First-principles data

[r²SCAN ΔSCF on r²SCAN+rVV10 geometries] Si₀.₅Ge₀.₅(100) passivated with OH on the Si end and H on the Ge end of every dimer, switching sides from one dimer to the next in the row, O atom (in O3Ru; bonded to Ru) of reacted RuO4 (split into O2Ru (on Ge and Si), O (on Si) and O (on Ge and Si)), adsorbed at a surface density of 0.82 × 10¹⁴ per cm² (remark: its lab check passed, but had no case like this; one random arrangement of the alloy; other products may be lower; less sure, as electrons probably drifted into a level that the hole pulls down): O 1s BE (vs. E_vac of the adsorbate-free surface, one-point calibration to experiment) = 534.68 eV
[HSE06] hexagonal La₂O₃ in P-3m1, No. 164, yttrium–vacancy complex (Y_La–Va_O), charge +1, spin 1/2, on the O site with 6 La at a mean 2.73 Å, about Cs symmetry, nucleus: La with 7 O at 2.35 to 2.74 Å, 7.33 Å from the atom with the most spin: ∫(ρ↑ − ρ↓) dV over the atom's Voronoi cell = 0.001 electrons
[r2SCAN] Cu₃Al in Pmmn, No. 59, free-standing [001] nanowire (d = 0.64 nm), with a the shorter of a and b, 12 atoms per period, composition Al₃Cu₉ (remark: partly reconstructed from the ideal cut): average bond length change upon relaxation from the ideal cut = -0.9 %, max. NW cross-sectional width (nucleus to nucleus) = 5.1 Å
[r2SCAN] underdense amorphous InGaZnO₄ of density 4.75 g/cm³, In atom (bonded to 4 O; 3.74 Å from the defect) at two interstitial H from a split H2 (charge 0; as one H on metal and a hydroxyl; the metals nearest to either H are Zn at 1.9 Å, In at 1.9 Å, Ga at 2.4 Å, In at 2.5 Å and Zn at 3.2 Å) (remark: not checked against measurements; a learned potential made the glass; with the core hole its sign may differ): initial-state In 1s core-level binding energy shift relative to the In average in the defect-free film = 0.78 eV, initial-state In 1s core-level shift (CLS) from the same atom's binding energy in the pristine structure = 0.46 eV
[r2SCAN] HfZrO4 in Pc, C on O's site next to La on Hf's site, an ordered alloy, in its lowest form at each charge (remark: not checked against measurements): lowest diagonal component of the elastic dipole tensor in its principal axes, for charge state +1 and a Fermi level at the valence band edge (positive if it swells the crystal) = 11.3 eV, middle eigenvalue of the elastic dipole tensor, charge state +1, E_F at the valence band maximum (positive for lattice expansion) = 19.3 eV, largest principal value of the elastic dipole tensor in charge state +1 with the Fermi level at the VBM (positive for lattice expansion) = 36.6 eV
[r²SCAN+rVV10 + harmonic transition-state theory on rescaled r²SCAN geometries and vibrations] TiSi in Pnma, No. 62, diffusion of interstitial phosphorus, parallel to [010], where diffusion is fastest, PH₃ and H₂ partial pressures of 1 bar each, dilute-solution approximation, ignoring compound formation (remark: not checked against measurements): log₁₀[Φ/(atoms m⁻¹ s⁻¹)] at 100 °C = -35.5, log₁₀[Φ/(atoms m⁻¹ s⁻¹)] at 400 °C = -9.6, log₁₀[Φ/(atoms m⁻¹ s⁻¹)] at 800 °C = 2.5
[HSE06] a-SiO₂ on a-InGaZnO₄ (model 2), Si atom (bonded to 4 O at 1.60 to 1.64 Å; 2.8 Å from the defect's centre; 3.6 Å into the amorphous SiO2 from the interface) at an O vacancy (charge 0; 2.9 Å into the amorphous SiO2 from the interface) in a stack (remark: one small model of the interface; includes a wider rearrangement of the stack; atoms move off their sites; the carrier is trapped on other atoms nearby): ground-state IAO charge of Si = 1.84 e
[rev-vdW-DF2] HI on Mo(110) with 12.5 preadsorbed CO per nm², slab cell with a surface area of 1.12 nm²: I-H bond length of the adsorbed species = 1.63 Å
[HISS] o-HfO₂ in Pca2₁, No. 29, silicon atom occupying a hafnium lattice site, total spin moment of 0 μB in the 0 charge state and 1 μB in the -1 charge state, with a metastable structure in the 0 charge state (remark: from an extrapolated curve; such values missed their lab check): E(q = -1, R_eq of q = 0) − E(q = -1, R_eq of q = -1) = 2.22 eV, Huang–Rhys factor in charge state -1, starting from the geometry of charge state 0 = 75
[r²SCAN ΔSCF] amorphous ternary oxide containing indium and gallium in a mole ratio of 2 to 1, In atom (neighbours O at 2.06, 2.08, 2.08, 2.13 and 2.26 Å; nearest metal In at 3.10 Å; 2.07 Å from the defect) at an O vacancy (charge +2; the missing O was bonded to 2 In and 2 Ga; nearest metals In at 2.1 Å, Ga at 2.2 Å, In at 2.2 Å, Ga at 2.5 Å and Ga at 3.7 Å) (remark: not checked against measurements; a learned potential made the glass; without the cell's charged background, about 0.2 eV higher per unit of positive charge): indium 3d core-level binding energy minus its mean value in the film without defects = 0.16 eV
[r²SCAN+rVV10] amorphous Hf2Si2O5N2, one H2O molecule, at one cell's lowest site, centred 2.22 Å from the nearest atom of the undisturbed glass, closest contact H to O 1.61 Å, at rest (remark: a learned potential made the glass; bonds of the glass change; for the intact gas, which may also react with the glass): net molecular charge (Bader) = -0.02 e, bond length (maximum over the molecule's bonds) = 1.033 Å, max. glass-atom displacement = 0.62 Å, glass strain energy = 0.78 eV
[r²SCAN+rVV10] N₂O adsorbed on the W(110)(2×1)-O surface with O in threefold hollows at 1/2 ML, coverage 0.88 per nm², reacted: split into N2 (on W) and O (on W), 1 N-O bond opened (remark: not checked against measurements; other products may be lower): E_ads for reactive adsorption from the gas phase (negative if exothermic) = -4.84 eV
[ωB97M-V//ωB97X-D3(BJ)] gaseous Ni(CH3S)Cp (remark: the singlet is spin-contaminated, so the true gap may be twice this): singlet–triplet gap (E_S − E_T) = 41.2 kJ mol⁻¹
[r2SCAN] BeSe in F-43m, No. 216, (100) surface, Se atom 0.11 Å beneath the outermost atom of a slab with a stepped cut, thickness 18.1 Å, in-plane cell 5.17 Å × 5.17 Å (remark: may depend on the slab's thickness): Bader charge = -1.59 e, minimum Se-Be distance = 1.992 Å
[r²SCAN on r²SCAN+rVV10 geometries] 180° DW on (010) in o-Zr₀.₉₈₂Si₀.₀₁₈O₂ (Pca21), tetragonal pattern in antiphase across the wall, in-register polar layers, local Pbca (space group 61) arrangement, 168-site random-alloy model, one configuration only (remark: not checked against measurements): domain-wall energy = -3 mJ/m²
[r²SCAN+rVV10] bare Ir(111), surface Ir atom (bonded to 9 Ir, and to Cl and W of the adsorbate; 0.1 Å above the adsorbate-free surface's top heavy atom) beside the adsorbed product of the step WCl5 → WCl4* + Cl*, coverage 0.98 per nm² (remark: the product may have lower forms): shortest Ir–Ir bond length = 2.65 Å, d_max(Ir–Ir) = 2.82 Å, r(Ir_surf–Cl_ads) = 2.45 Å, r(Ir_surf–W_ads) = 2.77 Å